Simulation summary

initially bare monoclinic HfO2(-111), then modified (added HCl: 10.7 per nm²), recoil ejection of HCl from the surface, kick along the outward normal to the group HCl as a whole, which has no covalent bonds to the surface and whose Cl lies 2.95 Å below the highest atom, 1.31 nm² cell at 0 K, one trajectory after a recoil of 0.4301 eV
functional: r²SCAN molecular dynamics
remark: may be off, as the trajectory didn't conserve energy well
magnetic moment within the HCl's atomic spheres (at 292.3 fs): 0.00 μB
magnetic moment within the HCl's atomic spheres (at 347.8 fs): 0.00 μB
magnetic moment within the HCl's atomic spheres (at 406.3 fs): 0.00 μB